First-principles data

rutile tin dioxide [P4₂/mnm], Sn monovacancy paired with a H interstitial, charge -2, spin 1/2, about C1 symmetry, nucleus: Sn with 6 O at 1.94 to 2.13 Å, 2.1 Å from the atom with the most spin | DD-PBE0 on HSE06 geometries | spin density integrated over the atom's Voronoi cell: -0.005 electrons
monoclinic hafnia, Mo dopant on a Hf site, charge 0, spin 1, about C1 symmetry, nucleus: Hf with 7 O at 2.04 to 2.24 Å, 3.41 Å from the atom with the most spin | DD-PBE0 on HSE06 geometries | spin density integrated over the atom's Voronoi cell: 0.002 electrons
gallium nitride, Ga monovacancy paired with a N monovacancy, charge +2, spin 1, about Cs symmetry, nucleus: Ga with 4 N at 1.93 to 1.94 Å, 1.93 Å from the atom with the most spin, mean of 2 alike | DD-PBE0 on HSE06 geometries | spin density integrated over the atom's Voronoi cell: 0.001 electrons
4H-silicon carbide [P6₃mc], F dopant on a C site paired with an O interstitial, 4H polytype, charge 0, spin 1/2, on the quasi-cubic site of C, about Cs symmetry, nucleus: Si with 4 C at 1.89 to 1.91 Å, 3.15 Å from the atom with the most spin | HSE06 (remark: probably depends on the cell's size) | spin density integrated over the atom's Voronoi cell: 0.016 electrons | atomic s spin population ρs (PAW sphere): 0.011 electrons | p-orbital spin population in the atom's PAW sphere: 0.002 electrons | atomic d spin population ρd (PAW sphere): 0.001 electrons
HfZrO4 [Pc], C on O's site, polar orthorhombic phase, Hf and Zr in alternate (001) planes, charge +1, spin 1/2, on the O site with 2 Hf and 2 Zr at a mean 2.19 Å, about C1 symmetry, nucleus: Hf with 6 O at 2.06 to 2.25 Å and 1 C at 2.36 Å, 2.36 Å from the atom with the most spin | r2SCAN on HSE06 geometries (remark: this charge is never the stable one) | spin density integrated over the atom's Voronoi cell: 0.052 electrons
aluminum nitride, As dopant on an Al site, charge +1, spin 1/2, about Cs symmetry, nucleus: As with 4 N at 1.92 to 2.04 Å, part of the defect, 2.04 Å from the atom with the most spin | HSE06 (remark: this charge is never the stable one) | spin density integrated over the atom's Voronoi cell: 0.201 electrons | atomic s spin population ρs (PAW sphere): 0.216 electrons | p-orbital spin population in the atom's PAW sphere: -0.022 electrons
germanium, vacancy, at the measured lattice, charge -3, spin 1/2, about C1 symmetry, nucleus: Ge with 4 Ge at 2.46 to 2.52 Å, 5.63 Å from the atom with the most spin | DD-PBE0 on HSE06 geometries (remark: probably depends on the cell's size; sensitive to the k-mesh) | spin density integrated over the atom's Voronoi cell: 0.015 electrons
silicon, vacancy paired with a F interstitial, charge -1, spin 1, about C3v symmetry, nucleus: Si with 4 Si at 2.35 to 2.36 Å, 3.89 Å from the atom with the most spin, mean of 3 alike | r2SCAN on HSE06 geometries | spin density integrated over the atom's Voronoi cell: 0.027 electrons
β-silicon nitride, Zr dopant on a Si site, charge -1, spin 1/2, about Cs symmetry, nucleus: Si with 4 N at 1.66 to 1.77 Å, 2.94 Å from the atom with the most spin | PBEsol on HSE06 geometries | spin density integrated over the atom's Voronoi cell: 0.016 electrons
HfSiO4 [I41/amd], vacancy of Hf, charge +2, spin 1, about C2 symmetry, nucleus: Si with 4 O at 1.60 to 1.70 Å, 1.7 Å from the atom with the most spin, mean of 2 alike | PBEsol on HSE06 geometries (remark: the state is in doubt) | spin density integrated over the atom's Voronoi cell: -0.006 electrons
α-quartz SiO2 [P3221], Au on Si's site, charge 0, spin 1/2, about C1 symmetry, nucleus: O with 1 Si at 1.65 Å and 1 Au at 1.88 Å, with the most spin | r2SCAN on HSE06 geometries | spin density integrated over the atom's Voronoi cell: 0.306 electrons
monoclinic zirconium dioxide, F interstitial paired with a H interstitial, charge -1, spin 1/2, about C1 symmetry, nucleus: Zr with 7 O at 2.05 to 2.28 Å, 5.74 Å from the atom with the most spin | HSE06 (remark: this charge is never the stable one) | spin density integrated over the atom's Voronoi cell: 0.005 electrons | atomic s spin population ρs (PAW sphere): 0.001 electrons | atomic d spin population ρd (PAW sphere): 0.004 electrons
bixbyite indium(III) oxide, Sn dopant on an In site paired with an In monovacancy, charge -1, spin 1/2, on the In site with 6 O at a mean 2.18 Å and the In site with 6 O at a mean 2.19 Å, about C1 symmetry, nucleus: In with 6 O at 2.12 to 2.23 Å, 4.7 Å from the atom with the most spin | r2SCAN on HSE06 geometries (remark: this charge is never the stable one) | spin density integrated over the atom's Voronoi cell: 0.000 electrons
cubic Y2O3 [Ia-3], vacancy of O next to a vacancy of O, charge -1, spin 1/2, about C2 symmetry, nucleus: Y with 6 O at 2.24 to 2.38 Å, 3.95 Å from the atom with the most spin, mean of 2 alike | HSE06 | spin density integrated over the atom's Voronoi cell: 0.053 electrons | atomic s spin population ρs (PAW sphere): 0.001 electrons | p-orbital spin population in the atom's PAW sphere: 0.008 electrons | atomic d spin population ρd (PAW sphere): 0.026 electrons | Nf↑ − Nf↓ in the atom's PAW sphere: 0.002 electrons
sinoite (disilicon dinitride oxide), Fe dopant on a Si site, charge -2, spin 2, about C1 symmetry, nucleus: Si with 1 O at 1.64 Å and 3 N at 1.64 to 1.75 Å, 3.04 Å from the atom with the most spin | PBEsol on HSE06 geometries | spin density integrated over the atom's Voronoi cell: 0.008 electrons
rutile (titanium dioxide), Fe dopant on a Ti site, charge 0, spin 2, about D2h symmetry, nucleus: Fe with 6 O at 1.87 to 2.06 Å, part of the defect and with the most spin | DD-PBE0 on HSE06 geometries | spin density integrated over the atom's Voronoi cell: 3.406 electrons